formula & space group & case & theory & result \\
\hline
InGa2As3 & Imm2, #44 & +4.5% strain applied along the [001] axis & GGA-PBE & total energy per atom referenced to zero strain 10.49 meV/atom; σ (uniaxial, tension positive) 3.026 GPa \\
Ni5Cu3In4 & P3m1, #156 & +1% strain applied along the [0001] axis & SevenNet-0 (machine-learned potential) & total energy per atom referenced to zero strain 0.432 meV/atom; σ (uniaxial, tension positive) 0.948 GPa \\
ordered InP0.8As0.2 & Imm2, #44 & -3% strain applied along the [010] axis & SevenNet-l3i5 (machine-learned potential) & total energy per atom referenced to zero strain 6.887 meV/atom; σ (uniaxial, tension positive) -2.748 GPa \\
In2GaAlSb4 & P3m1, #156 & +2.4% biaxial strain parallel to (0001), zero out-of-plane strain & GGA-PBEsol & total energy per atom referenced to zero strain 11.97 meV/atom; average in-plane stress (tensile positive) 2.405 GPa \\
arsenopyrite (FeAsS) & - & under +6.75% shear between [100] and [010] & PET-MAD-S 1.6 (machine-learned potential) & total energy per atom referenced to zero strain 24.28 meV/atom; stress in shear 8.066 GPa \\
Mg6SeTe5 & Cmmm, #65 & under biaxial strain of +2.4% in the (001) plane & PBEsol+D3(BJ) & total energy per atom referenced to zero strain 9.959 meV/atom; average in-plane stress (tensile positive) 2.745 GPa \\
SrCu2O2 & I41/amd & +0.8% biaxial strain in the (001) plane & MACE-MPA-0 (machine-learned potential) & total energy per atom referenced to zero strain 0.506 meV/atom; average in-plane stress (tensile positive) 0.666 GPa \\
GeSb2Te4 & - & atomically thin sheet, biaxial in-plane strain ε = -2% & GGA-PBE & total energy per atom referenced to zero strain 6.977 meV/atom; average in-plane stress (tensile positive) -2.398 N/m \\
β-Si3N4 & - & +1% strain applied along the [1-100] axis & PET-OMat-S (machine-learned potential) & total energy per atom referenced to zero strain 1.014 meV/atom; σ (uniaxial, tension positive) 3.141 GPa \\
polar orthorhombic HfO2 & Pca21, #29 & -2.4% strain applied along the [010] axis & vdW-DF & total energy per atom referenced to zero strain 6.372 meV/atom; σ (uniaxial, tension positive) -7.161 GPa \\
InAlO3 & R3c, #161 & under biaxial strain of +1.5% in the (0001) plane & GGA-PBE & total energy per atom referenced to zero strain 6.007 meV/atom; average in-plane stress (tensile positive) 6.263 GPa \\
MnCoB2 & Pmn21, #31 & -1% strain applied along the [100] axis & PET-OMat-S (machine-learned potential) & total energy per atom referenced to zero strain 0.802 meV/atom; σ (uniaxial, tension positive) -3.146 GPa \\
CdHg2ZnTe4 & Pmm2 & -1.2% uniaxial strain along [001] & Stillinger-Weber (force field) & total energy per atom referenced to zero strain 0.521 meV/atom; σ (uniaxial, tension positive) -0.428 GPa \\
HfZr2TiO8 & Cm & +0.75% biaxial strain in the (010) plane & PET-OMat-S+D3(BJ) (machine-learned potential) & total energy per atom referenced to zero strain 1.500 meV/atom; average in-plane stress (tensile positive) 2.326 GPa \\
HgZnSSe & P3m1, #156 & under biaxial strain of -0.8% in the (0001) plane & DFT-LDA & total energy per atom referenced to zero strain 0.992 meV/atom; average in-plane stress (tensile positive) -0.860 GPa \\
ZnSnO3 & R3c, #161 & under biaxial strain of +3% in the (0001) plane & r²SCAN & total energy per atom referenced to zero strain 22.55 meV/atom; average in-plane stress (tensile positive) 10.47 GPa \\